Sr2PtZn2 (C2/m) by r²SCAN → nearest-neighbour Pt–Zn distance 2.55 Å, nearest-neighbour Sr–Pt distance 3.15 Å